{"compound": "alpha-cristobalite SiO₂ (101) surface, single silanol coverage 4.9 /nm²", "system": "reaction O-Mo(NtBu)2(NMe2)* + H2O → O-Mo(NtBu)2(OH)* + HNMe2 (co-reactant's ligand exchange; following O-H* + Mo(NtBu)2(NMe2)2 → O-Mo(NtBu)2(NMe2)* + HNMe2; the grafted Mo is bonded to one O of the surface), 1.63 nm² simulation cell", "method": "transition-state theory on RPBE//r²SCAN+rVV10", "remark": "r2SCAN+rVV10 missed its lab check on barriers; the products lie above the transition state", "log10 of the rate of crossing the barrier in s⁻¹ (from the gas at 1 Torr, per free site, 100 °C)": -5.5, "log10 of the rate of crossing the barrier in s⁻¹ (from the gas at 1 Torr, per free site, 200 °C)": -4.2, "log10 of the rate of crossing the barrier in s⁻¹ (from the gas at 1 Torr, per free site, 300 °C)": -3.2, "log10 of the rate of crossing the barrier in s⁻¹ (from the gas at 1 Torr, per free site, 400 °C)": -2.6, "log10 of the rate constant of crossing the barrier in s⁻¹ (from the adsorbed state, 100 °C)": 2.3, "log10 of the rate constant of crossing the barrier in s⁻¹ (from the adsorbed state, 200 °C)": 4.3}
{"compound": "hydrogen-terminated silicon (110) with one Si-H bond per top-layer atom", "system": "etch step (*Si)(*SiH)2SiH + NH3(g) → (*Si)(*SiH)SiH(NH2) + *SiH2 (NH3 breaking the Si-Si chain bond), lateral cell size: 1.25 nm²", "method": "transition-state theory on HSE06-D3(BJ)//r²SCAN+rVV10", "remark": "r2SCAN+rVV10 missed its lab check on barriers", "log10 of the rate of crossing the barrier in s⁻¹ (from the gas at 1 Torr, per free site, 25 °C)": -24.5, "log10 of the rate of crossing the barrier in s⁻¹ (from the gas at 1 Torr, per free site, 250 °C)": -12.9, "log10 of the rate of crossing the barrier in s⁻¹ (from the gas at 1 Torr, per free site, 600 °C)": -6.6, "log10 of the rate constant of crossing the barrier in s⁻¹ (from the adsorbed state, 25 °C)": -18.3}